Calculated properties

Sc2MnCuSi4 (No. 38)
functional: DFT-PBEsol
ΔEf: -0.59 eV/atom

MgAg2GeSe4 (No. 121)
functional: PBEsol+D3
remark: doubtful: it includes the strain energy of another functional's geometry
ΔEf: -0.36 eV/atom

Zr4MoN4 (No. 87)
functional: vdW-DF-cx
remark: doubtful: it includes the strain energy of another functional's geometry
ΔEf: -1.83 eV/atom

SnGe12Si3 (No. 6)
functional: DFT (r2SCAN)
ΔEf: 0.03 eV/atom